Calculated properties

When ordered NaAl0.5Ga0.5Te2 (space group I-42m) is calculated with r²SCAN-L, the mean atomic volume is 28.9 Å³ per atom.